First-principles data

- Ga vacancy near the Al2O3/As-terminated In0.5Ga0.5As(001) interface, 2.4 Å into the In0.5Ga0.5As from interface 1, the upper As-terminated (001) face of In0.5Ga0.5As against Al2O3, at a site bonded to 4 As: HISS (remark: one site in one model; the defect moves or rebonds away from this site; includes a wider rearrangement of the stack; not converged with the cell's size; the same calculation in HSE06 missed its lab check) Fermi level position above the In0.5Ga0.5As VBM where the stable charge state changes between +1 and -1 0.18 eV